Calculated properties

[r²SCAN] rhombohedral BaZn2Ni (R3m): E_f = -0.20 eV per atom
[r2SCAN+D3(BJ)] monoclinic ordered NbSe0.75S1.25 (Cm): E_f = -1.14 eV per atom
[HSE06] cubic SrPbF6 (Fm-3m): E_f = -2.81 eV per atom
[r²SCAN] monoclinic ordered AuGaSe1.5S0.5 (Cm): E_f = -0.43 eV per atom
[vdW-DF2] LaPt2Ga (R-3m): E_f = -1.05 eV per atom
[r2SCAN+rVV10] orthorhombic Ti2Ni2Si (Immm) (remark: doubtful: it includes the strain energy of another functional's geometry): E_f = -0.59 eV per atom
[HSE06] orthorhombic Ba6Sr2MgCa3 (Imm2): E_f = 0.04 eV per atom
[PBEsol] tetragonal Na3Cd2Cl7 (I4/mmm): E_f = -1.37 eV per atom
[PET-OMAD-S (machine-learned potential)] rhombohedral In2B5P3As4 (R3m): E_f = 0.02 eV per atom
[r²SCAN] Cd3PbS3Te (P3m1): E_f = -0.62 eV per atom
[PBEsol] rhombohedral NiGaSb (R-3m): E_f = -0.23 eV per atom
[AM05] rhombohedral Ba2HgCu (R3m): E_f = -0.20 eV per atom
[r²SCAN] Ba4SrAu2S8 (I4/mmm): E_f = -1.64 eV per atom
[r²SCAN] Ca2SnPtO6 (C2/m): E_f = -2.15 eV per atom
[HSE06] Sc3CdGa2 (P4/mmm): E_f = -0.54 eV per atom
[rev-vdW-DF2] monoclinic AuZrAsO5 (C2/c) (remark: doubtful: it includes the strain energy of another functional's geometry): E_f = -1.79 eV per atom